Calculated properties

[BLYP] VNbO4 (Cmmm, orthorhombic): density of states within about 0.2 eV of the Fermi level = 0.538 states/eV per atom, spin polarisation near the Fermi level = 80.97 %, largest spin moment on one atom = 1.479 μB
[GGA-PBE] TaMo (Pm-3m), +1.5% biaxial strain in the (111) plane: lowest optical phonon at the zone centre (negative if imaginary) = 212.3 cm⁻¹